A (100) film of Ta8Pd (about 10 Å thick, with V for the outermost Ta) was studied in PBEsol, where its WF equals 3.69 eV.
Hg substituting for In in InGa2Sb3 (C2) (1 in 6) was studied in PET-OMat-S (machine-learned potential) (remark: doubtful), where its energy of substitution equals 0.27 eV.